Simulation summary

Compound & Space group & System & Functional & Remark & Result \\
\hline
NaCaBiF6 & #143 & wavelength: 355, thickness: 2000, diameter: 80, bias: 5, gap: HSE06, bands: semilocal, hole mobility: 0.5 & AMSET (on r2SCAN's bands) & with an input set by hand & μ$_{n}$ (photodiode) 4.2 cm2/V·s \\
SrMg4Pd & Pmma & - & DFT-r2SCAN & - & width of the photon-energy range with indefinite permittivity 0.00 eV; chroma √(a*² + b*²) 3; CIE L* 87; red–green coordinate a* -2; b* -2; lowest of the three principal plasma energies 3.93 eV \\
Ag$_{2}$CdSiTe$_{3}$Se & No. 8 & - & DFT-HSE06 & - & magnetic moment 0.00 μ_B/atom \\
NdZnSbO & No. 129 & - & DFT-HSE06 & 4f levels left out & calculated band-gap energy 0.85 eV \\
Cs$_{2}$SiAs$_{2}$ & No. 72 & - & DFT-r2SCAN & - & modulus of rigidity 7 GPa; Young's modulus (Y) 20 GPa \\
Ca2LaAgF8 & I4/mmm & - & DFT-r2SCAN & - & magnetic moment 0.00 μ_B/atom \\
Ba2Nb2O7 & Cmcm & (010) surface & DFT-r2SCAN & - & E$_{surf}$ 0.31 J/m2 \\
ScNb$_{3}$C$_{4}$ & No. 221 & - & DFT-r2SCAN & - & density 6.77 g/cc; energy above the convex hull of competing phases 20 meV atom⁻¹; cohesive energy E$_{c}$ 7.43 eV atom⁻¹; density of states at the Fermi energy 0.29 per eV per atom \\
Sm$_{2}$(CN$_{2}$)$_{3}$ & No. 12 & - & DFT-r2SCAN & - & largest principal value of the r2SCAN BTE lattice thermal conductivity tensor at 300 K 11.28 W/mK \\
alpha-lead monoxide & - & - & G0W0 from r2SCAN, with spin-orbit coupling where it matters, averaged at 300 K, over all directions & - & mean effective mass of conduction electrons from one-shot GW 0.38 m_e \\
CuInGeSe$_{4}$ & No. 82 & - & r2SCAN+rVV10 & - & formation energy from the elements -0.44 eV atom⁻¹ \\
Nd$_{5}$AsS$_{5}$ & No. 12 & (101) slab & DFT-r2SCAN & - & electron work function 2.95 eV \\
La$_{4}$Cu & No. 87 & (100) slab & DFT-PBEsol & perhaps lowered by a distortion & E$_{surf}$ 0.86 J/m2 \\
HoNi2Si3 & #139 & - & DFT-r2SCAN & - & density 6.84 g/cc; energy above the convex hull of competing phases 37 meV atom⁻¹; density of states at the Fermi energy 0.43 per eV per atom \\
YAP (yttrium orthoaluminate) & - & (012) slab & DFT-r2SCAN & - & E$_{surf}$ 1.82 J/m2 \\
MnCr$_{2}$Se$_{4}$ & No. 12 & - & DFT-r2SCAN & - & density 5.50 g/cc; energy above the convex hull of competing phases 27 meV atom⁻¹; cohesive energy E$_{c}$ 3.77 eV atom⁻¹ \\
NaSn$_{2}$P$_{2}$ & No. 166 & - & r2SCAN+rVV10 & - & magnetic moment 0.00 μ_B/atom \\
CsNaZnTe2 & C2/c & (110) surface & r2SCAN+rVV10 & perhaps lowered by a distortion & E$_{surf}$ 0.29 J/m2 \\
NaTl$_{3}$Te$_{2}$ & No. 12 & - & perturbation theory (r2SCAN) & - & high-frequency dielectric constant ε$_{∞}$ used in the AMSET calculation 9.6 \\
Ca4TiN4 & P-1 & - & DFT-r2SCAN & - & calculated minimum direct band gap 2.07 eV \\
K$_{2}$ZnTiO$_{4}$ & No. 29 & - & DFT-HSE06 & - & calculated minimum direct band gap 5.41 eV; density 3.30 g/cc; energy above the convex hull of competing phases 0 meV atom⁻¹ \\
CdZn$_{2}$S$_{3}$ & No. 36 & temperature: 300 & DFT-HSE06 & - & phonon thermal conductivity in the direction of highest conductivity at 300 K from HSE06 Boltzmann transport calculations 13.67 W/mK; mean phonon thermal conductivity κ$_{ph}$ at 300 K for isotopically pure material (Boltzmann transport, HSE06) 13.85 W/mK; τ$_{4ph}$⁻¹/τ$_{tot}$⁻¹ for heat-carrying phonons at T = 300 K (HSE06, Boltzmann equation) 17.0 %; MFP below which phonons contribute 50% of κ$_{lat}$ at 300 K (HSE06, BTE) 285.4 nm; BTE-calculated a-axis lattice thermal conductivity κ$_{L}$ at T = 300 K at the HSE06 level 12.84 W/mK; BTE-calculated LTC along the b axis at 300 K using HSE06 13.35 W/mK \\
ZnMn$_{2}$Te$_{4}$ & No. 227 & - & DFT-r2SCAN & - & modulus of rigidity 16 GPa; Young's modulus (Y) 43 GPa \\
SrW$_{4}$O$_{12}$ & No. 229 & - & r2SCAN+rVV10 & - & magnetic moment 0.00 μ_B/atom \\